Task: estimate the r²SCAN result for tetragonal Ca4AsSeSCl [No. 119] (-0.5% strain applied along the [100] axis).
Answer: ε_s 11.9

Q: What does PBEsol give for Ba3CaSe4 [Pm-3m]?
A: The ΔH_f is -2.00 eV per atom.

Q: What does r²SCAN give for rhombohedral Cd4ZnS4Se [No. 160] ((0001) biaxial strain, ε = +3.6%)?
A: The lowest zone-center optical phonon frequency (negative if imaginary) is 30.25 cm-1, the one-third of the trace of the high-frequency dielectric tensor is 5.778 and the mean long-wavelength refractive index is 2.404.

Q: What does LAK give for trigonal BaCaZn2Ge2 [No. 164] (remark: doubtful: it includes the strain energy of another functional's geometry)?
A: The ΔH_f is -0.52 eV per atom.

Q: What does PBEsol give for ZnSiN2 [I-42d]?
A: The bulk modulus K is 212 GPa.

Q: What does r²SCAN give for Sc4PAs3 [Cmmm] (+1.5% uniaxial strain along [010])?
A: The lowest zone-center optical phonon frequency (negative if imaginary) is 116.9 cm-1.

Task: estimate the rVV10 result for rhombohedral TiAsPS6 [No. 146].
Answer: directionally averaged hole effective mass (harmonic mean) 1.341 m_0, polycrystalline shear modulus in the Voigt-Reuss-Hill approximation 13.91 GPa, Hill Young's modulus E_H 34.41 GPa, c11 61.94 GPa, c12 19.83 GPa and c13 3.83 GPa

Task: estimate the PBEsol result for orthorhombic RuAu [No. 70].
Answer: lattice constant a 5.506 Å, lattice parameter b 5.513 Å, cell length c 7.903 Å, density ρ 16.50 g cm⁻³, average nearest-neighbor distance 2.753 Å and Ru–neighbour distance averaged over the 12 closest atoms 2.768 Å

Q: What does r²SCAN give for rhombohedral CaZrBi2 [No. 166] (+2.4% strain applied along the [1-100] axis)?
A: The lowest zone-center optical phonon frequency (negative if imaginary) is 85.89 cm-1.

Q: What does SCAN+rVV10 give for InGa3Te2Se2 [R3m]?
A: The directionally averaged hole effective mass (harmonic mean) is 0.180 m_0.

Q: What does PBEsol+SOC give for rhombohedral PtNi3O6 [No. 146]?
A: The total magnetic moment per atom is 0.00 μB per atom.

Task: estimate the evGW0@r2SCAN result for SrMg2AsSb [P3m1] (on the lattice of CaMg2AsSb).
Answer: calculated lowest direct bandgap 2.292 eV

Q: What does PBEsol give for cubic Ca3SnSe4 [No. 221]?
A: The Debye characteristic temperature from elastic data is 294.8 K.

Task: estimate the RPA@r2SCAN result for tetragonal WPt2 [No. 139].
Answer: ΔH_f -0.23 eV per atom

Task: estimate the HSE06 result for trigonal Pd2AgGa2 [No. 164] (remark: without LO-TO splitting).
Answer: top zone-centre optical mode 231 cm-1

Q: What does vdW-DF give for rhombohedral ordered Sc0.8Ga0.2N [No. 166] (remark: doubtful: it includes the strain energy of another functional's geometry)?
A: The ΔH_f is -1.77 eV per atom.

Task: estimate the r²SCAN result for cubic double perovskite Ba2ScTaO6.
Answer: lowest zone-center optical phonon frequency (negative if imaginary) 112.5 cm-1

Q: What does MS1 give for tetragonal ordered AlAs0.8Sb0.2 [No. 119] ([001] axis strained by +1%, remaining dimensions unchanged)?
A: The strain energy E_s is 0.803 meV/atom and the σ (uniaxial, tension positive) is 1.083 GPa.

Q: What does PBEsol give for hexagonal Hf2CAs [No. 194]?
A: The lowest zone-center optical phonon frequency (negative if imaginary) is 77.46 cm-1, the ab-plane electron-phonon resistivity at 300 K is 35.60 uOhm cm, the phonon contribution to the c-axis resistivity at 300 K is 54.79 uOhm cm, the electron-phonon coupling strength λ is 0.710 and the electron MFP at 300 K is 3.386 nm.

Q: What does r²SCAN give for cubic Mg3TlN [No. 221]?
A: The atomic volume is 16.5 A^3/atom.

Task: estimate the HSE06 result for tetragonal Rb2MgSiSe4 [No. 121].
Answer: calculated lowest direct bandgap 3.808 eV

Task: estimate the LDA result for Al3As2Sb [P63mc].
Answer: calculated lowest direct bandgap 0.589 eV

Q: What does LDA give for rhombohedral MoS2 (+3% strain applied along the [11-20] axis)?
A: The calculated energy band gap is 0.68 eV.

Q: What does r²SCAN give for tetragonal AuCu3Zn4 [No. 123] (remark: without LO-TO splitting)?
A: The top zone-centre optical mode is 209 cm-1.

Task: estimate the MGGAC result for cubic NiAgTe [No. 216] (using the NiCuTe cell parameters).
Answer: total magnetic moment per atom 0.00 μB per atom

Task: estimate the r2SCAN+D3(BJ)-ATM result for orthorhombic ordered BeTe0.75Se0.25 [No. 38].
Answer: ΔH_f -0.47 eV per atom

Task: estimate the r2SCAN+rVV10 result for CdZn2Se3 [P3m1] (at 1.5 GPa).
Answer: atomic volume 23.8 A^3/atom

Q: What does PBEsol give for trigonal HfTi2MoN4 [No. 156] (remark: without LO-TO splitting)?
A: The top zone-centre optical mode is 669 cm-1.

Task: estimate the PBEsol+DMFT result for tetragonal CuHfN2 [No. 141].
Answer: maximum dynamically screened moment of a d shell in the paramagnetic state 0.022 μB, largest unscreened (instantaneous) d-shell local moment 0.441 μB and ratio of the quasiparticle effective mass to the band mass 1.006

Q: What does GAM give for CaMgTl2BrCl5 [P1]?
A: The one-third of the trace of the high-frequency dielectric tensor is 3.546 and the mean long-wavelength refractive index is 1.883.

Q: What does HSE06 give for tetragonal CsAgH3 [No. 139]?
A: The electron band mass is 1.25 m_0.

Q: What does r²SCAN give for trigonal NbTi5C6 [No. 164] (+3% strain applied along the [0001] axis) (remark: without LO-TO splitting)?
A: The top zone-centre optical mode is 715 cm-1.